Computed values

| formula | space group | case | method | remark | result |
|---|---|---|---|---|---|
| alpha-quartz O2Si | P3_221 | Cu_{i}–C_{O} pair, overall spin moment 2 μB when the defect charge is +1, 1 μB when it is 0 | r2SCAN | the spin is unsure; one vibration describes it poorly; such barriers missed their lab check, and real ones can be far lower | Eb (Marcus), electron capture, q = +1 2.03 eV; classical hole-capture energy barrier from the crossing of the configuration-coordinate curves, initial charge 0 0.93 eV; hole capture barrier from Marcus theory (initial charge state 0) 0.26 eV |
| cyclo[C(O)CCH2CHCHCHCHCH]* + O* → cyclo[C(O)CCH2CHCHCCHCH]* + OH* on Rh(100) | - | - | RPBE//rev-vdW-DF2 | a lower path, on which other bonds change too, may exist | Ea relative to separately adsorbed reactants 1.34 eV |